Simulation summary

| crystal | symmetry | case | theory | remark | result | expt. |
|---|---|---|---|---|---|---|
| LaHAt2 | P6_3/mmc | - | LDA (VWN) | - | computed smallest valence-to-conduction band gap at the same k-point 2.527 eV | - |
| GaAl3P2As2 | Amm2 | - | GFN1-xTB (tight binding) | - | volume 21.8 Å3/atom | - |
| WNbC2 | Amm2 | in the WMoC2 lattice | DFT-r2SCAN | - | λ_ep 0.677; electron MFP at room temperature 3.708 nm | - |
| Ti6Ga2C | P4/mmm | - | DFT-HSE06 | - | incompressibility 147 GPa | - |
| NaAuC2 | P4/mmm | - | PBEsol+D3 | - | volume 17.4 Å3/atom | - |
| YScO2S | P4mm | - | DFT-PBEsol | without LO-TO splitting | top zone-centre optical mode 572 cm⁻¹ | - |
| GaAlPSb | Pmm2 | - | DFT-PBEsol | - | incompressibility 66 GPa | - |
| infinite-layer LaNiO2 | - | (100) plane strained biaxially by -3% | SevenNet-0 (machine-learned potential) | without LO-TO splitting | top zone-centre optical mode 516 cm⁻¹ | - |
| K2MnF2Cl4 | I4/mmm | - | WC | - | electron effective mass 1.06 m_e | - |
| CaHfNb2B8 | Immm | - | PET-OMat-S (machine-learned potential) | without LO-TO splitting | top zone-centre optical mode 774 cm⁻¹ | - |
| chalcopyrite-type CuPN2 | - | +2.4% strain applied along the [001] axis | DFT-PBEsol | doubtful: two programs disagree under PBEsol | Tr(κ_L)/3 at room temperature 15.43 W/m·K; κ_ph(300 K) perpendicular to the c axis 14.24 W/m·K; average κ_L at room temperature (isotopically pure) 15.51 W/m·K | - |
| Sc7InN8 | I4/mmm | - | SevenNet-l3i5+D3(BJ) (machine-learned potential) | - | formation energy from the elements -1.82 eV/atom | - |
| Sc2RuAl | P4/mmm | under 1.5 GPa | DFT-PBEsol | - | density of states N(E) averaged over approximately E_F ± 0.2 eV 0.415 states/eV per atom; average band velocity magnitude at E_F 4.812 10⁵ m/s | - |
| Sr3ZnMg3Si2 | P-62m | - | MACE-MPA-0 (machine-learned potential) | - | lowest zone-centre optic mode frequency (negative when imaginary) 91.68 cm⁻¹ | - |
| scheelite strontium tungstate | - | - | DFT-PBEsol | - | lowest zone-centre optic mode frequency (negative when imaginary) 68.81 cm⁻¹; Tr(κ_L)/3 at room temperature 2.497 W/m·K; lattice thermal conductivity κ_L along c at room temperature 2.344 W/m·K; average κ_L at room temperature (isotopically pure) 2.507 W/m·K | thermal conductivity 3 W/(m K) (single crystal, 298 K), thermal conductivity 2.948 W/(m K) (scheelite, along c) |
| zinc-blende ZnTe | - | +0.5% strain applied along the [111] axis | CAM-B3LYP | - | computed band gap E_g 4.71 eV | unstrained ZnTe (sphalerite, F-43m): band gap 2.25 eV (at Γ) |